DFT results

| Formula | Case | Method | Remark | Result |
|---|---|---|---|---|
| orthorhombic (Pca2_1) Hf₀.₅Zr₀.₅O₂(001) ferroelectric capacitor with W(110) electrodes at zero bias | 8 cation planes thick, ordered alloy, bcc W strained to fit the film, abrupt single-domain model, polarization counted from cubic fluorite, with Ta in place of all the outermost cations and 1/2 O added for each outermost cation at its top interface, at the bottom electrode | PBEsol with a finer k-mesh on r2SCAN+rVV10 geometries | the same calculation in r2SCAN+rVV10 missed its lab check; includes any change in the interface's bonding | ΔΦ_B for electrons (P away from electrode − P toward electrode) -0.39 eV |
| anatase TiO₂ co-doped with 1 Gd on Ti and 1 F on O sites per 8 formula units | lowest-energy ordering found, mechanically free, monoclinic Cm, ideal anatase axes chosen so that a ≤ b | r2SCAN+rVV10 | not checked against measurements; includes local shifts around the defects | average polar displacement of Ti along a 0.018 Å; mean Ti polar displacement along the b axis 0.000 Å; mean Ti polar displacement ⟨u_c⟩ 0.058 Å |
| (100) surface of LiF | reaction Li* + F* + SiH4(g) → LiH* + SiH3F(g) at a top Li atom (originally bonded to 5 F), periodic surface cell, 1.18 nm² in area | rev-vdW-DF2//r2SCAN+rVV10 | not checked against measurements | reaction energy of ligand uptake 1.46 eV |
| reaction of Al(CH₃CH(CH₂)CH₃)3Cl* with Rh(PF₃)₂* to give Al(CH₃CH(CH₂)CH₃)2Cl* and Rh(CH₃CH(CH₂)CH₃)(PF₃)₂* on the Al/Rh-terminated (110) surface of RhAl | - | rev-vdW-DF2 | this method missed its lab check | E_act vs. separately adsorbed reactants 1.07 eV |
| InGaZnO₄ (amorphous, low density, 5.53 g/cm³) | In atom (neighbours O at 2.06, 2.07, 2.11 and 2.38 Å; H at 1.99 Å; nearest metal Zn at 3.21 Å; 1.99 Å from the defect) at interstitial H (charge -1; as H on metal; nearest metals In at 2.0 Å, In at 2.0 Å, Zn at 2.4 Å, Zn at 2.9 Å and In at 3.1 Å) | DFT-r2SCAN | not checked against measurements; a learned potential made the glass; usually not the lowest form at this charge; without the cell's charged background, about 0.2 eV higher per unit of positive charge; with the core hole its sign may differ | initial-state In 1s core-level binding energy shift relative to the In average in the defect-free film 0.17 eV; ΔE_B(In 1s, initial state) with respect to the same site in the defect-free cell -0.36 eV |
| polar Pca2₁ phase of ZrO₂ with 6.25 cat.% Al and 6.25 cat.% Ta | Zr₂₈Al₂Ta₂O₆₄ SQS (one configuration), (001) film, in-plane strain -2% biaxial, single domain, long axis labelled 1, polarization axis labelled 3 with its sense taken from the fluorite parent | DFT-r2SCAN | not checked against measurements; functionals disagree widely | d33,f along the film normal -1.40 pm/V |
| layered hexagonal phase of AlN with a boron cation fraction of 16.7%, constrained to stay flat | in-plane lattice fixed to that of wurtzite (0001) at +2% biaxial strain, one Al₄₀B₈N₄₈ special quasirandom structure | r2SCAN+rVV10 | not checked against measurements | cell parameter a 3.079 Å; c-axis lattice parameter 4.618 Å |
| gas-phase abstraction reaction of H atoms with AlH(CH₃)₂ to give Al(CH₃)₂ and H₂ | - | ωB97X-D3(BJ) | - | charge on Al in the first product from Hirshfeld population analysis 0.37 e; length of the new H-H bond in the second product 0.76 Å; MBO of the newly formed H–H bond in the second product 1.00 |
| Si–N bond cleavage by F⁻ in the silicon nitride cluster model SiF₃-NHSiH₃ in aqueous solution | 3 additional explicit H₂O, etchant at 1 mol L⁻¹, associative reaction path | PBE0-D3(BJ)/SMD//B3LYP-D4 | this method missed its lab check; in ωB97M-V/SMD it lies below a neighboring minimum, so is no barrier from that side; the vibrations don't confirm a saddle | free energy of the Si–F bond-forming transition state TS1 relative to the isolated reactants at 25 °C 21.3 kJ mol⁻¹ |
| amorphous In-Ga-Zn oxide (In:Ga:Zn = 1:3:6) | O atom (neighbours Zn at 1.86 Å (which has 4 O), Zn at 1.90 Å (5 O), Zn at 1.92 Å (4 O)), defect-free, quenched sample 1, 1 eV broadening, energy scale calibrated to ZnO's measured peak | r2SCAN with half a core hole | such values missed their lab check; a learned potential made the glass | X-ray absorption onset E_onset at the O K edge (0.25 Mb criterion) 531.64 eV; E_centroid (O K-edge XAS, 528–548 eV) 538.83 eV; energy of the 1st of 3 peaks in the oxygen K-edge X-ray absorption spectrum 536.4 eV; O K-edge photoabsorption peak location (no. 2 of 3) 538.5 eV; O K-edge absorption peak energy (3rd of 3 peaks) 543.1 eV |
| alpha-gallium nitride | Si–vacancy defect pair (Si_Ga–V_Ga), charge +1, spin 3/2, about C1 symmetry, nucleus: Ga with 4 N at 1.93 to 1.94 Å, 1.93 Å from the atom with the most spin | DFT-HSE06 | a state with opposed spins is lower; the ground state is unsure; the isotropic part lacks core polarization | ⁶⁹Ga isotropic hyperfine coupling -35.5 MHz; dipolar hyperfine coupling T(⁶⁹Ga) (A∥ = A_iso + 2T) -0.40 MHz |
| the reaction Si2Cl6* → 2 SiCl3* on Si-terminated C49-TiSi2(021) (axes a < c < b) | - | r2SCAN+rVV10//rev-vdW-DF2 | the same calculation in rev-vdW-DF2 missed its lab check; only an estimate, as no saddle converged; further bonds break past the saddle | reaction barrier measured from the adsorbed reactant 0.84 eV; E_TS relative to the gas-phase reactant 0.35 eV |